Q: What does DFT-PBEsol give for PtFe2Mo (I-4m2)?
A: The lowest optical phonon at the zone centre (negative if imaginary) is 162.1 cm⁻¹.